formula & symmetry & case & method & remark & result \\
\hline
iridium diselenide & Pnma & electron carriers & HSE06 with spin–orbit coupling & - & Seebeck coefficient at 600 K (doping 1e+18 per cm³) 38 μV/K; Seebeck coefficient at 600 K (doping 1e+19 per cm³) 38 μV/K; Seebeck coefficient at 600 K (doping 1e+20 per cm³) 34 μV/K; Seebeck coefficient at 600 K (doping 1e+21 per cm³) -21 μV/K \\
BaZrV$_2$O$_8$ & P$\bar{3}$m1 & - & r2SCAN meta-GGA & - & formation energy -3.08 eV per atom \\
SrPtGeO5 & C2/c & - & r2SCAN meta-GGA & has imaginary modes & electronic permittivity 5.68; refractive index 2.38; birefringence 0.047; reflectance below the gap 0.167; electronic polarisability 15.0 Å³ per formula unit; highest polar longitudinal frequency 784 cm-1 \\
AgGa$_3$As$_2$Se$_2$ & P$\bar{4}$m2 & at 600 K & r2SCAN meta-GGA & - & lattice thermal conductivity within one 100 nm grain (a) 1.2 W/(m K); lattice thermal conductivity within one 100 nm grain (b) 1.2 W/(m K); lattice thermal conductivity within one 100 nm grain (c) 0.41 W/(m K) \\